Simulation summary

amorphous Sb56Te44 by r2SCAN+rVV10 (remark: a learned potential made the glass) => density ρ 5.978 g/cm³, E-modulus 23.446 GPa, average coordination number Z 2.783, average nearest-neighbor bond length 2.902 angstrom, formation energy 0.043 eV per atom
amorphous Ta69Al31 oxide by r2SCAN with HSE06's shift (remark: a learned potential made the glass) => calculated optical gap E_opt from Tauc extrapolation 4.839 eV, optical constant n at 633 nm 1.989